First-principles data

compound & space group & case & expt. & theory & remark & result \\
\hline
monoclinic Ca$_{2}$BiF & P2$_{1}$/c, no. 14 & - & - & PET-MAD-S 1.6+D3(BJ) (machine-learned potential) & - & minimum optical phonon frequency ω$_{min}$ at the Γ point (imaginary modes negative) 39.71 cm⁻¹ \\
GdSI & - & Bi substituting for S in a sheet, sublattice concentration 1/12 & - & PBEsol & - & CBM depth below vacuum 5.46 eV \\
monoclinic Mo$_{4}$S$_{4}$SeTe$_{3}$ & Cm, no. 8 & - & - & PBE0@PBE & - & calculated maximum gap around the Fermi energy 1.603 eV; calculated HOMO-LUMO gap 1.603 eV \\
SnAsSe3 & P63mc & sheet, 1 layer & - & MS-PBEl & doubtful: it includes the strain energy of another functional's geometry & heat of formation -0.16 eV atom⁻¹ \\
monoclinic Pd$_{2}$AsSe & P2$_{1}$/c, no. 14 & (001) surface plane, 14.2 Å slab & - & MACE-MPA-0 (machine-learned potential) & - & surface formation energy 0.69 J m⁻² \\
HfGe & - & slab model of the (001) surface, approximately 10 Å thick & - & MS-B86bl & - & work function Φ 3.42 eV \\
tetragonal perovskite PbVO$_{3}$ & - & - & - & TPSS & - & D(E) averaged from about 0.4 eV below to about 0.4 eV above E$_{F}$ 0.202 states/eV per atom; spin polarization ratio near the Fermi energy 94.41 %; maximum spin magnetic moment on a single atom 0.954 Bohr magnetons \\
monoclinic Sc$_{5}$HfN$_{6}$ & C2/m, no. 12 & (010) surface plane, 14.2 Å slab & - & HSE03 & - & D(E) averaged from about 0.2 eV below to about 0.2 eV above E$_{F}$ 0.173 states/eV per atom \\
trigonal Ti$_{3}$Pt$_{2}$NiSi$_{3}$ & P3m1, no. 156 & (11$\bar{2}$0) surface plane, 4.1 Å slab & - & r2SCAN+rVV10 & - & surface formation energy 2.42 J m⁻² \\
tetragonal Y$_{2}$Pt$_{3}$AlGe$_{4}$ & P$\bar{4}$m2, no. 115 & In substituting for Ge (site 3 of 3), sublattice concentration 1/16 & - & PBEsol & - & substitutional energy 1.06 eV \\
InGa2S4 & Pm & - & - & BEEF-vdW & - & mean atomic volume 22.1 Å³/atom \\
monoclinic K$_{2}$OsBr$_{6}$ & C2/m, no. 12 & (110) surface plane, 11.7 Å slab & - & mBEEF & - & maximum spin magnetic moment on a single atom 1.569 Bohr magnetons \\
Sr2In2O5 & - & (100) film, about 14 Å thick (on the ordered crystal's own axes), with Ba for the outermost Sr & - & r2SCAN & - & ionization energy 3.59 eV \\
trigonal Co$_{2}$NiCu$_{3}$ & P3m1, no. 156 & Fe substituting for Cu (site 1 of 6), doped with 16.7% iron & - & r2SCAN & doubtful & spin polarization ratio near the Fermi energy -58.15 %; net magnetic moment of the simulation cell (spin only) 11.31 Bohr magnetons \\
tetragonal MgLa$_{5}$Sc$_{2}$ & I4mm, no. 107 & neutral antisite Sc on the Mg sublattice, cell size N$_{atoms}$ = 32 & - & HSE06 & - & D(E) averaged from about 0.4 eV below to about 0.4 eV above E$_{F}$ 0.963 states/eV per atom \\
BaMg5Ga2 & Immm & - & - & PBEsol & - & D(E) averaged from about 0.2 eV below to about 0.2 eV above E$_{F}$ 0.414 states/eV per atom; polycrystalline shear modulus in the Voigt-Reuss-Hill approximation 25.66 GPa; VRH Young's modulus 63.08 GPa; Hill-averaged Poisson ratio 0.229; aggregate compressional wave velocity V$_{P}$ 4.652 km s⁻¹; transverse elastic wave velocity in the polycrystal 2.758 km s⁻¹ \\
monoclinic BiSb$_{3}$S$_{6}$ & P2$_{1}$/m, no. 11 & - & - & PET-OMat-S (machine-learned potential) & - & heat of formation -0.27 eV atom⁻¹ \\
orthorhombic Ni$_{3}$Sn$_{2}$Sb & Cmcm, no. 63 & (110) surface plane, 17.7 Å slab & - & r2SCAN+rVV10 & - & surface formation energy 1.55 J m⁻² \\
orthorhombic Rb$_{2}$Co$_{2}$NiS$_{4}$ & Fmmm, no. 69 & Pd substituting for Ni, sublattice concentration 1/4 & - & r2SCAN+rVV10 & doubtful: it includes the strain energy of another functional's geometry & substitutional energy 0.20 eV \\
monoclinic Sc$_{2}$VC$_{2}$ & C2/c, no. 15 & - & - & OFR2 & doubtful: it includes the strain energy of another functional's geometry & heat of formation -0.68 eV atom⁻¹ \\
orthorhombic Sn$_{3}$Ge$_{2}$ & F222, no. 22 & Si substituting for Sn (site 2 of 3), sublattice concentration 1/18 & - & r2SCAN+SOC & - & D(E) averaged from about 0.4 eV below to about 0.4 eV above E$_{F}$ 0.057 states/eV per atom \\
tetragonal NaBaAgSnSe$_{4}$ & I$\bar{4}$, no. 82 & (100) surface plane, 11.1 Å slab & - & r2SCAN+SOC & - & surface formation energy 0.28 J m⁻² \\
iron(II) molybdate & No. 216 & - & - & PBEsol+DMFT & - & largest paramagnetic-state d-shell local moment at long times 3.735 Bohr magnetons; largest instantaneous d-shell magnetic moment 3.781 Bohr magnetons \\
SrPd$_{2}$Si$_{2}$ & - & slab model of the (100) surface, ≈8 Å thick, Pd → Pt substitution at the outermost Pd sites & - & TM & - & D(E) averaged from about 0.2 eV below to about 0.2 eV above E$_{F}$ 0.424 states/eV per atom \\
NiPdAuZn & Pmmm & - & - & HSE06 & doubtful: the cell isn't fully relaxed & calculated band gap 0.00 eV \\
rhombohedral Y$_{8}$SnSb$_{3}$Te$_{4}$ & R$\bar{3}$m, no. 166 & neutral antisite Te on the Sb sublattice, 32-atom simulation cell, with respect to the elemental phases & - & PET-OMAD-S (machine-learned potential) & - & defect formation energy -0.37 eV \\
tetragonal La$_{2}$CuZn$_{4}$Al$_{3}$ & P$\bar{4}$m2, no. 115 & neutral Zn monovacancy (site 2 of 3), cell size N$_{atoms}$ = 30 & - & r2SCAN+SOC & - & D(E) averaged from about 0.4 eV below to about 0.4 eV above E$_{F}$ 0.508 states/eV per atom \\
CaZn2GaAl & I-4m2 & Cd substituting for Zn, 1 in 10 & - & HSE06 & - & substitutional energy 0.34 eV \\
MnP-type NiSi & Pnma & (001) surface, 5.5 Å film & NiSi (Pnma): work function = 4.82 eV & vdW-DF2 & - & work function Φ 4.83 eV \\
K2RuCl4Br2 & I4/mmm & - & - & PBEsol & - & calculated band gap 0.00 eV \\
Y4AsTe3 & I4/mmm & (100) surface, 12.0 Å film & - & r2SCAN & - & D(E) averaged from about 0.2 eV below to about 0.2 eV above E$_{F}$ 0.510 states/eV per atom \\
trigonal Cs$_{2}$IrPdO$_{6}$ & P$\bar{3}$m1, no. 164 & - & - & rSCAN & not the ground state & maximum spin magnetic moment on a single atom 1.470 Bohr magnetons \\